DFT results

formula; space group; method; result
Cu2MgAlTe4; I-42m, tetragonal; r²SCAN+rVV10; "elastic constant C11 63.3 GPa; elastic constant C12 47.4 GPa; elastic constant C13 47.3 GPa; elastic constant C33 64.4 GPa; elastic constant C44 18.2 GPa; elastic constant C66 15.2 GPa"
CrW2Se4S2; Pc; r²SCAN+rVV10; elastic constant C46 -4.6 GPa
Ca2MgIr2Al; Ibam, orthorhombic; r²SCAN; "elastic constant C11 115 GPa; elastic constant C12 55.7 GPa; elastic constant C13 40.9 GPa; elastic constant C22 105 GPa; elastic constant C23 57.3 GPa; elastic constant C33 116 GPa"
Ti3Rh4Cu; P4/mmm, tetragonal; r²SCAN; "elastic constant C11 310 GPa; elastic constant C12 130 GPa; elastic constant C13 188 GPa; elastic constant C33 243 GPa; elastic constant C44 85.1 GPa; elastic constant C66 11.0 GPa"
ZnTiAs2O6; Cm, monoclinic; r²SCAN; "elastic constant C11 180 GPa; elastic constant C12 106 GPa; elastic constant C13 29.8 GPa; elastic constant C22 193 GPa; elastic constant C23 37.0 GPa; elastic constant C33 86.1 GPa"
WMnAl2; P4mm, tetragonal; r²SCAN; "elastic constant C11 343 GPa; elastic constant C12 121 GPa; elastic constant C13 144 GPa; elastic constant C33 252 GPa; elastic constant C44 192 GPa; elastic constant C66 150 GPa"
RhAuBi4; P4/mmm, tetragonal; r²SCAN+rVV10; "elastic constant C11 122 GPa; elastic constant C12 80.1 GPa; elastic constant C13 60.9 GPa; elastic constant C33 130 GPa; elastic constant C44 15.0 GPa; elastic constant C66 39.3 GPa"
K3NS2O6·H2O; P-1, triclinic; r²SCAN; "elastic constant C44 17.6 GPa; elastic constant C55 11.6 GPa; elastic constant C66 12.5 GPa; elastic constant C14 3.4 GPa; elastic constant C15 -0.2 GPa; elastic constant C16 3.1 GPa"
Ti8InBi2; C2/m, monoclinic; r²SCAN; "elastic constant C44 47.1 GPa; elastic constant C55 37.3 GPa; elastic constant C66 67.3 GPa; elastic constant C15 -8.1 GPa; elastic constant C25 27.9 GPa; elastic constant C35 -13.2 GPa"
CeAuAl; Pnma, orthorhombic; r²SCAN; "elastic constant C11 129 GPa; elastic constant C12 42.6 GPa; elastic constant C13 62.8 GPa; elastic constant C22 134 GPa; elastic constant C23 61.4 GPa; elastic constant C33 92.3 GPa"
Ag2PtO4; C2/m; r²SCAN; elastic constant C46 -7.9 GPa
CoMnS4; P21/c; r²SCAN; elastic constant C46 -6.8 GPa
SrCo2(PO4)2; P-1, triclinic; r²SCAN+U; "elastic constant C24 4.1 GPa; elastic constant C25 -3.1 GPa; elastic constant C26 -8.9 GPa; elastic constant C34 -5.6 GPa; elastic constant C35 3.6 GPa; elastic constant C36 -4.6 GPa"
Ni4Rh; I4/m, tetragonal; r²SCAN; "elastic constant C11 341 GPa; elastic constant C12 152 GPa; elastic constant C13 183 GPa; elastic constant C33 309 GPa; elastic constant C44 141 GPa; elastic constant C66 113 GPa"
Ca2AuZnN; P2_1/m, monoclinic; r²SCAN; elastic constant C46 5.7 GPa
C6H8CdN10O4; C2/c, monoclinic; r²SCAN+rVV10; elastic constant C46 1.0 GPa
ScMgIr2; P4/mmm, tetragonal; r²SCAN; "elastic constant C11 266 GPa; elastic constant C12 123 GPa; elastic constant C13 118 GPa; elastic constant C33 269 GPa; elastic constant C44 91.1 GPa; elastic constant C66 101 GPa"
TiV2O6; C2/m; r²SCAN+U; elastic constant C46 26.9 GPa
Mn3Rh3Pt2; Cmmm, orthorhombic; r²SCAN; "elastic constant C11 284 GPa; elastic constant C12 157 GPa; elastic constant C13 156 GPa; elastic constant C22 282 GPa; elastic constant C23 140 GPa; elastic constant C33 277 GPa"
SrIrPdGaSn; P4/nmm, tetragonal; r²SCAN; "elastic constant C11 138 GPa; elastic constant C12 70.7 GPa; elastic constant C13 89.0 GPa; elastic constant C33 146 GPa; elastic constant C44 31.3 GPa; elastic constant C66 16.3 GPa"
Sr2AgZn2; C2/m; r²SCAN; elastic constant C46 1.3 GPa
Rb2LaNb2O7Cl; P4/mmm, tetragonal; r²SCAN; "elastic constant C11 185 GPa; elastic constant C12 5.8 GPa; elastic constant C13 31.7 GPa; elastic constant C33 75.1 GPa; elastic constant C44 13.1 GPa; elastic constant C66 47.6 GPa"
Ag6TaF12; R-3; r²SCAN; elastic constant C15 -0.1 GPa
In3ZrF7; P1, triclinic; r²SCAN+rVV10; "elastic constant C24 -4.2 GPa; elastic constant C25 3.8 GPa; elastic constant C26 0.8 GPa; elastic constant C34 1.5 GPa; elastic constant C35 -1.2 GPa; elastic constant C36 -3.6 GPa"